{"formula": "Ru2Ga", "sg": "P21/m", "xc": "DFT (r2SCAN)", "lattice parameter a [Å]": 2.889, "b lattice parameter [Å]": 4.322, "c [Å]": 6.669, "ρ_calc [g/cm³]": 11.11, "average distance from each atom to its closest neighbor [Å]": 2.573, "average distance from Ru to its 10 nearest neighbors [Å]": 2.660}
{"formula": "ZrInSb₂", "sg": "Amm2", "xc": "DFT (r2SCAN)", "lattice parameter a [Å]": 4.325, "b lattice parameter [Å]": 4.032, "c [Å]": 11.52}
{"formula": "MgW₄Ir₅", "sg": "P4/mmm", "case": "Mn-on-W substitution (site 1 of 2), 1 of 16 replaced", "xc": "DFT (r2SCAN)", "lattice parameter a [Å]": 2.790, "c [Å]": 19.08, "average distance from the dopant site to its 12 nearest neighbors [Å]": 2.723, "relative variation of the volume per atom [%]": -0.382}
{"formula": "Al₂Te₃", "sg": "I4₁md", "xc": "DFT (r2SCAN)", "lattice parameter a [Å]": 7.760, "c [Å]": 11.93}
{"formula": "Zr₃O", "sg": "P6₃22", "case": "Cl-on-O substitution, 1 of 6 replaced", "xc": "DFT (r2SCAN)", "lattice parameter a [Å]": 5.695, "c [Å]": 5.284, "average distance from the dopant site to its 6 nearest neighbors [Å]": 2.474, "relative variation of the volume per atom [%]": 3.290}
{"formula": "Ba2RuInO6", "sg": "Fm-3m", "case": "N substituting for O, 1 in 18", "xc": "DFT (r2SCAN)", "remark": "not the ground state", "lattice parameter a [Å]": 8.229, "average distance from the dopant site to its 2 nearest neighbors [Å]": 2.023, "relative variation of the volume per atom [%]": 0.478}
{"formula": "Cu2HgSnTe4", "sg": "I-42m", "case": "Mo substituting for Sn, 1 in 4", "xc": "DFT (r2SCAN)", "lattice parameter a [Å]": 6.256, "c [Å]": 12.23, "average distance from the dopant site to its 4 nearest neighbors [Å]": 2.594}
{"formula": "filled skutterudite CaFe₄Sb₁₂", "xc": "DFT (r2SCAN)", "lattice parameter a [Å]": 9.160, "experiment": "a = 9.162 Å (filled skutterudite)"}
{"formula": "YTi2S4I", "sg": "P4/mmm", "xc": "DFT (r2SCAN)", "lattice parameter a [Å]": 4.691, "c [Å]": 9.372, "ρ_calc [g/cm³]": 3.541, "average distance from each atom to its closest neighbor [Å]": 2.474, "minimum interatomic distance [Å]": 2.361}
{"formula": "HfTa₄C₅", "sg": "I4/m", "xc": "DFT (r2SCAN)", "lattice parameter a [Å]": 7.104, "c [Å]": 4.492}
{"formula": "VCrIr6", "sg": "P-6m2", "case": "Fe substituting for Ir (site 2 of 2), 1 in 18", "xc": "DFT (r2SCAN)", "lattice parameter a [Å]": 5.388, "c [Å]": 4.284, "average distance from the dopant site to its 12 nearest neighbors [Å]": 2.642, "relative variation of the volume per atom [%]": -1.140}
{"formula": "stannite Cu2HgSnSe4", "sg": "I-42m", "case": "S substituting for Se, 1 in 16", "xc": "DFT (r2SCAN)", "lattice parameter a [Å]": 5.851, "c [Å]": 11.44, "average distance from the dopant site to its 4 nearest neighbors [Å]": 2.414, "relative variation of the volume per atom [%]": -0.909}
{"formula": "Ba₄RhO₆", "sg": "I4/mmm", "xc": "DFT (r2SCAN)", "lattice parameter a [Å]": 3.985, "c [Å]": 24.23}
{"formula": "GaSF", "case": "freestanding sheet", "xc": "DFT (r2SCAN)", "lattice parameter a [Å]": 3.630, "thickness d from the bottommost to the topmost atom [Å]": 2.699}
{"formula": "CaAsSe₃", "sg": "P1", "xc": "hybrid DFT (HSE06)", "lattice parameter a [Å]": 5.907, "b lattice parameter [Å]": 5.998, "c [Å]": 8.342}
{"formula": "MgLaNO", "sg": "Pmc2₁", "xc": "hybrid DFT (HSE06)", "lattice parameter a [Å]": 3.974, "b lattice parameter [Å]": 6.061, "c [Å]": 5.434}
{"formula": "CsCaCO₃F", "sg": "P6̄2m", "case": "Ge-on-C substitution (site 2 of 2), 1 of 6 replaced", "xc": "DFT (r2SCAN)", "lattice parameter a [Å]": 9.454, "c [Å]": 4.540, "average distance from the dopant site to its 3 nearest neighbors [Å]": 1.685, "relative variation of the volume per atom [%]": 2.939}
{"formula": "Sn₂Si₆C₇Ge", "sg": "Cm", "xc": "DFT (r2SCAN)", "lattice parameter a [Å]": 22.43, "b lattice parameter [Å]": 3.274, "c [Å]": 5.751}
{"formula": "Sc₄GaGeC₂", "sg": "P6̄m2", "xc": "DFT (r2SCAN)", "lattice parameter a [Å]": 3.308, "c [Å]": 14.32, "ρ_calc [g/cm³]": 4.236, "average distance from each atom to its closest neighbor [Å]": 2.461, "minimum interatomic distance [Å]": 2.270}
{"formula": "In₂Ga₃P₂As₃", "sg": "Cm", "case": "Zn-on-In substitution (next to 3 As and 1 P), 1 of 6 replaced", "xc": "DFT (r2SCAN)", "lattice parameter a [Å]": 6.989, "b lattice parameter [Å]": 4.039, "c [Å]": 16.79, "average distance from the dopant site to its 4 nearest neighbors [Å]": 2.399, "relative variation of the volume per atom [%]": -1.970}
{"formula": "Be₂Ru", "sg": "P6₃/mmc", "xc": "DFT (r2SCAN)", "lattice parameter a [Å]": 4.322, "c [Å]": 7.017, "ρ_calc [g/cm³]": 6.967, "average distance from each atom to its closest neighbor [Å]": 2.262, "minimum interatomic distance [Å]": 2.129}
{"formula": "YPd₄Sb₂", "sg": "P4₂/mnm", "xc": "DFT (r2SCAN)", "lattice parameter a [Å]": 7.881, "c [Å]": 4.326}
{"formula": "Pb₄SSe₃", "sg": "Pmm2", "xc": "r2SCAN+rVV10", "lattice parameter a [Å]": 4.303, "b lattice parameter [Å]": 8.608, "c [Å]": 6.118}
{"formula": "antiperovskite Sc₃InN", "sg": "Pm3̄m", "case": "P-on-N substitution, 1 of 8 replaced", "xc": "DFT (r2SCAN)", "lattice parameter a [Å]": 4.509, "average distance from the dopant site to its 6 nearest neighbors [Å]": 2.410, "relative variation of the volume per atom [%]": 3.719}
{"formula": "NbSe₂", "sg": "P6₃/mmc", "case": "vanadium-on-Nb substitution (site 1 of 2), 1 of 12 replaced", "xc": "rVV10", "lattice parameter a [Å]": 3.511, "c [Å]": 25.22, "average distance from the dopant site to its 6 nearest neighbors [Å]": 2.566, "relative variation of the volume per atom [%]": -0.254}
{"formula": "HfSnS₂Te₂", "sg": "P3̄m1", "xc": "rVV10", "lattice parameter a [Å]": 3.871, "c [Å]": 12.52}
{"formula": "TaNb2Mo3", "sg": "Pmma", "xc": "DFT (r2SCAN)", "lattice parameter a [Å]": 4.625, "b lattice parameter [Å]": 4.482, "c [Å]": 9.653, "ρ_calc [g/cm³]": 10.87, "average distance from each atom to its closest neighbor [Å]": 2.757, "minimum interatomic distance [Å]": 2.753}
{"formula": "PdCu₃", "sg": "I4/mmm", "xc": "DFT (r2SCAN)", "lattice parameter a [Å]": 3.710, "c [Å]": 7.202, "ρ_calc [g/cm³]": 9.954, "average distance from each atom to its closest neighbor [Å]": 2.585, "minimum interatomic distance [Å]": 2.585}
{"formula": "wolframite-type ScTaO₄", "sg": "P2/c", "case": "Cr-on-Sc substitution, 1 of 4 replaced", "xc": "hybrid DFT (HSE06)", "lattice parameter a [Å]": 4.747, "b lattice parameter [Å]": 5.651, "c [Å]": 5.084, "average distance from the dopant site to its 6 nearest neighbors [Å]": 2.022, "relative variation of the volume per atom [%]": -2.173}
{"formula": "Hf₄CoAg", "sg": "P4/mmm", "case": "Cd-on-Ag substitution, 1 of 4 replaced", "xc": "DFT (r2SCAN)", "lattice parameter a [Å]": 3.180, "c [Å]": 11.44, "average distance from the dopant site to its 12 nearest neighbors [Å]": 3.089, "relative variation of the volume per atom [%]": 0.836}
{"formula": "In₅AlN₃P₃", "sg": "P3m1", "xc": "DFT (r2SCAN)", "lattice parameter a [Å]": 3.795, "c [Å]": 18.69}
{"formula": "Pb5Sn3S4Se4", "sg": "Pmm2", "case": "As substituting for S (site 3 of 4), 12.5% As", "xc": "DFT (r2SCAN)", "remark": "doubtful: the cell's symmetry or starting geometry may have kept it from a lower structure", "lattice parameter a [Å]": 6.011, "b lattice parameter [Å]": 6.006, "c [Å]": 12.16, "average distance from the dopant site to its 6 nearest neighbors [Å]": 2.957, "relative variation of the volume per atom [%]": -1.279}